Simulation summary

Formula & Space group & Case & Method & Calculated smallest direct gap [eV] \\
\hline
Al₃P₂As & #156 & on the lattice of Ga3P2As & HSE06@PBE & 3.286 \\